ordered CuTlSe₁.₅S₀.₅ in No. 5, at 4 GPa by B1WC → volume 22.6 Å³/atom
Sn₂Ru in No. 140, -1% biaxial strain in the (110) plane by hybrid DFT (HSE06) (remark: without LO-TO splitting) → maximum zone-center phonon frequency (no LO-TO splitting) 248 cm-1